Calculated properties

PBEsol predicts that cubic AgAuInY [F-43m] (remark: without LO-TO splitting) has a highest-frequency Γ mode without LO–TO splitting of 159 cm^-1.

EAM (force field) predicts that orthorhombic PdPt₃W₂ [Pmm2] (remark: without LO-TO splitting) has a highest-frequency Γ mode without LO–TO splitting of 170 cm^-1.